Calculated properties

Q: What does PET-OMAD-S (machine-learned potential) give for Al4 La2 Li3 Mg1 (space group P-4m2) (on the lattice of MgLa2Zn3Al4)?
A: The elastic stiffness coefficient c44 is 33.27 GPa, the νH is 0.406, the polycrystalline longitudinal sound velocity is 4.393 km s⁻¹, the isotropic aggregate VS is 1.750 km s⁻¹ and the Debye characteristic temperature from elastic data is 216.8 K.